In3AlO6 (R3) (+2% biaxial strain in the (10-10) plane, other dimensions held) was studied in LDA, where its mean electron mass equals 0.20 m_e. Hf3ZrO8 (Pmm2) was studied in revPBE, where its mean electron mass equals 0.88 m_e. Ga3AlP3As (R3m) (-3% biaxial strain in the (11-20) plane) was studied in GGA-PBEsol, where its mean electron mass equals 0.35 m_e. Within GGA-PBE, La2CrO6 (I-42m) (-1% biaxial strain in the (001) plane) (remark: doubtful) is found to have a mean electron mass of 1.50 m_e. Within PBE+D3(BJ), InGa3Se4 (P3m1) is found to have a mean electron mass of 0.09 m_e. Within GFN1-xTB (tight binding), W2Mo2Se7Te (Cm) (remark: doubtful: it relaxed to a cell whose proportions differ from the given one's by over 8%) is found to have a mean electron mass of 0.75 m_e. BaCaSn2O6 (P4/mmm) was studied in r²SCAN, where its mean electron mass equals 0.20 m_e. Within LDA, PbAs2Se2Te2 (R-3m) (remark: doubtful: the gap is so narrow that the bands may be inverted) is found to have a mean electron mass of 0.08 m_e. ScInO3 (R3c) was studied in GGA-PBEsol, where its mean electron mass equals 0.39 m_e. Within GFN1-xTB (tight binding), Mo2SSe3 (P-6m2) (+0.75% biaxial strain in the (0001) plane) (remark: doubtful: it relaxed to a cell whose proportions differ from the given one's by over 8%) is found to have a mean electron mass of 1.18 m_e. A 2D sheet of SbNbC2 (+1.2% uniaxial strain in its plane, at right angles to a shortest lattice vector) was studied in GGA-PBE, where its mean electron mass equals 0.27 m_e. Within GGA-PBE, GeSi2N4 (Pm) (+3% biaxial strain in the (001) plane, other dimensions held) is found to have a mean electron mass of 0.36 m_e. Sc2YAlO6 (R3) was studied in GGA-PBE (remark: doubtful), where its mean electron mass equals 3.27 m_e. Within RPBE, ScInN2 (C2/m) is found to have a mean electron mass of 0.46 m_e. Within GGA-PBE, BaCaOSe (P4/mmm) is found to have a mean electron mass of 0.40 m_e. InGa5N6 (P3m1) (-1.5% biaxial strain in the (0001) plane) was studied in GGA-PBEsol, where its mean electron mass equals 0.14 m_e. Within MS2, a sheet of GaTe is found to have a mean electron mass of 0.27 m_e. A 2D sheet of indium(II) selenide (+1% uniaxial strain along a shortest lattice vector) was studied in rSCAN, where its mean electron mass equals 0.31 m_e. Within GGA-PBEsol, lithium metavanadate (R-3) (remark: doubtful) is found to have a mean electron mass of 2.24 m_e. Within AM05, CaH12O6Cl2 (P321) is found to have a mean electron mass of 0.46 m_e. silicon dioxide (Fd-3m) was studied in r²SCAN, where its mean electron mass equals 0.60 m_e. When SiO2 (amorphous) is measured, the electron mass is 0.5 m_e (film, tunnelling effective mass, thermally grown thin oxide, Fowler-Nordheim tunnelling). CsTlAs2F12 (P-1) (-1.2% biaxial strain in the (001) plane) was studied in GGA-PBEsol, where its mean electron mass equals 1.13 m_e. Within GGA-PBEsol, GaAl3P3As (R3m) (+3% uniaxial strain along [0001]) is found to have a mean electron mass of 0.33 m_e. Within LDA, rubidium fluorosulfite (P2_1/m) (+2% biaxial strain in the (001) plane) (remark: doubtful) is found to have a mean electron mass of 1.91 m_e.